Calculations on barium substituting for strontium in intermetallic Sr2Ca2Au (C2/m) (1 out of 12) with HSE12s (remark: doubtful: the cells may differ in a second way, such as a distortion that only some of them made, so their differences needn't come from the stated change) yield a density of states within about 0.4 eV of the Fermi level of 0.864 states/eV per atom.
With r2SCAN, we obtain for LaYAgZn (P4mm) a density of states within about 0.4 eV of the Fermi level of 0.859 states/eV per atom.